The band of the O-H stretch of hydrogen-bonded OH bonded to two Al and Hf (2 modes per cell) at the reacting site before the step O-HfCl3* + H2O → O-HfCl2(OH)* + HCl (earlier: HfCl4 binds at O-H and loses Cl as HCl) on hydroxylated α-Al2O3(0001), with 15.3 bridging OH per nm² (1.4 nm² cell) was studied in DFT (PBEsol) (remark: such values missed their lab check in r2SCAN+rVV10), where its harmonic wavenumber (intensity-weighted mean) equals 3170 cm-1.

Within DFT (PBEsol), the band of the bend of OH bonded to Ta (the highest in wavenumber of 3 such; one mode per cell) on amorphous Ta2O5 with 4.7 OH per nm² (1.3 nm² cell) (remark: such values missed their lab check in r2SCAN+rVV10; one small patch, and a learned potential made the glass) is found to have a harmonic wavenumber of 985 cm-1.

The band of the Si-O stretch of OH bonded to Si (mixed with the motion of the slab's own bonds; 4 modes per cell) at the reacting site before the step O-H* + Hf(NEtMe)4 → O-Hf(NEtMe)3* + HNEtMe on a-SiO2 terminated by OH at an areal density of 4.1 nm⁻² (supercell cross-section 1.5 nm²) was studied in DFT (PBEsol) (remark: such values missed their lab check in r2SCAN+rVV10; one small patch, and a learned potential made the glass), where its harmonic wavenumber (intensity-weighted mean) equals 944 cm-1.

The band of the bend of SiH bonded to three Si (the lower in wavenumber of 2 such; 2 modes per cell) at the reacting site after the step Si2H6(g) → SiH3* + SiH3* (at two bonded surface atoms (bare Ge and bare Ge)) on H-terminated Si(110) (apart from the reaction site) (supercell cross-section 1.3 nm²) was studied in DFT (PBEsol) (remark: the product may have lower forms), where its harmonic wavenumber (intensity-weighted mean) equals 578 cm-1.

Within r²SCAN+rVV10, the band of the bend of GeH bonded to three Ge (2 modes per cell) at the reacting site before the step AsH3(g) + H* → AsH2* + H2(g) (at a surface Ge atom) on hydrogen-terminated Ge(111) surface (supercell cross-section 1.2 nm²) is found to have a harmonic wavenumber (intensity-weighted mean) of 571 cm-1 and a harmonic wavenumber with D in place of H of 407 cm-1.

Within ωB97X-D3(BJ), gaseous TiI2⁻ (quartet, anion of: titanium diiodide) (remark: a ground state's spin is unsure) is found to have a harmonic wavenumber (mode 1 of 4 in ascending order) of 34 cm-1, a harmonic wavenumber (mode 2 of 4 in ascending order) of 39 cm-1, a harmonic wavenumber (mode 3 of 4 in ascending order) of 119 cm-1 and a harmonic wavenumber (mode 4 of 4 in ascending order) of 279 cm-1.

A tin–silicon defect pair (Sn_Hf–Si_Hf) in m-hafnium(IV) oxide (charge 0, C1 symmetry, local vibrational mode: the 3rd highest of 3) was studied in RPBE at r²SCAN's lattice (remark: its lab check passed, but had no case like this; may lie within the host's longitudinal optical band), where its harmonic wavenumber equals 798 cm-1.

Within r²SCAN+rVV10, a gain peak (mostly the scissor of NH2 bonded to two Si) in the infrared difference spectrum (after less before, reacting groups only, field normal to the surface, 20 cm-1 line width) of the step N-MoF5* + NH3 → N-MoF4(NH2)* + HF (earlier: MoF6 binds at N-H and loses F as HF; one surface proton had also moved) on β-Si3N4(0001) covered with NH2 (6.0 nm⁻²) and NH (6.0 nm⁻²) (supercell cross-section 1.5 nm²) (remark: such values missed their lab check in r2SCAN+rVV10; the product may have lower forms) is found to have a harmonic wavenumber of 1576 cm-1.